First-principles data

Crystal; Space group; Method; Result
SrCu4As2; R-3m; r²SCAN; "percent change in lattice parameter a per 1% change in volume 0.28; Δc/c0 in percent at a ΔV/V0 of 1% 0.44"
Ga2SiSe; I-42d; r²SCAN; "percent change in lattice parameter a per 1% change in volume 0.34; Δc/c0 in percent at a ΔV/V0 of 1% 0.32"
CaPtSn; Pnma; r²SCAN; "percent change in lattice parameter a per 1% change in volume 0.49; percent change in lattice parameter b per 1% change in volume 0.31; Δc/c0 in percent at a ΔV/V0 of 1% 0.20"
Sc2GeO5; C2/c; r²SCAN; "percent change in lattice parameter a per 1% change in volume 0.29; percent change in lattice parameter b per 1% change in volume 0.32; Δc/c0 in percent at a ΔV/V0 of 1% 0.39"
fluorapatite (Ca5(PO4)3F); -; r²SCAN; "percent change in lattice parameter a per 1% change in volume 0.39; Δc/c0 in percent at a ΔV/V0 of 1% 0.21"
post-perovskite CaIrO3; -; r²SCAN; "percent change in lattice parameter a per 1% change in volume 0.26; percent change in lattice parameter b per 1% change in volume 0.49; Δc/c0 in percent at a ΔV/V0 of 1% 0.25"
orthorhombic BaGeO3; -; r²SCAN; "percent change in lattice parameter a per 1% change in volume 0.28; percent change in lattice parameter b per 1% change in volume 0.27; Δc/c0 in percent at a ΔV/V0 of 1% 0.45"
Hg2OCl; C2/c; r²SCAN; "percent change in lattice parameter a per 1% change in volume 0.44; percent change in lattice parameter b per 1% change in volume 0.25; Δc/c0 in percent at a ΔV/V0 of 1% 0.36"
RuAl2; I4/mmm; r²SCAN; "percent change in lattice parameter a per 1% change in volume 0.32; Δc/c0 in percent at a ΔV/V0 of 1% 0.37"
Nb2B3; Cmcm; r²SCAN; "percent change in lattice parameter a per 1% change in volume 0.37; percent change in lattice parameter b per 1% change in volume 0.33; Δc/c0 in percent at a ΔV/V0 of 1% 0.31"
NaZnMoO4(OH); Pnma; r²SCAN; "percent change in lattice parameter a per 1% change in volume 0.29; percent change in lattice parameter b per 1% change in volume 0.41; Δc/c0 in percent at a ΔV/V0 of 1% 0.31"
MnSiO3; C2/c; r2SCAN+U; "percent change in lattice parameter a per 1% change in volume 0.44; percent change in lattice parameter b per 1% change in volume 0.42; Δc/c0 in percent at a ΔV/V0 of 1% 0.37"